r2SCAN+rVV10 run on monoclinic Pb2Cu3Cl8 in C2/m, No. 12 finished: computed whole band gap of the insulating spin = 2.50 eV
r2SCAN run on AgCu2GeF8 in P-1 finished: computed whole band gap of the insulating spin = 2.03 eV
r2SCAN+rVV10 run on monoclinic Cs3ScU2Se6 in C2/m, No. 12 finished: computed whole band gap of the insulating spin = 2.39 eV
r2SCAN run on tetragonal Eu2SbH in P4/nmm, No. 129 finished: computed whole band gap of the insulating spin = 1.33 eV
r2SCAN run on CaScSn in Pnma finished: computed whole band gap of the insulating spin = 0.63 eV
r2SCAN+U run on trigonal Ba3Fe2NbO9 in P-3m1, No. 164 finished: computed whole band gap of the insulating spin = 1.73 eV
r2SCAN+U run on triclinic MgCr7(SO4)12 in P1, No. 1 finished: computed whole band gap of the insulating spin = 4.36 eV
r2SCAN run on rhombohedral AgAl3(BO3)4 in R32, No. 155 finished: computed whole band gap of the insulating spin = 5.83 eV
r2SCAN run on trigonal U2AsN2 in P-3m1, No. 164 finished: computed whole band gap of the insulating spin = 1.15 eV
r2SCAN run on Rb3CdF6 in P21/c finished: computed whole band gap of the insulating spin = 6.25 eV
r2SCAN run on Cs3NaHg2F9 in P-3m1 finished: computed whole band gap of the insulating spin = 3.20 eV
r2SCAN+U run on SrNbV2O8 in P-3m1 finished: computed whole band gap of the insulating spin = 3.44 eV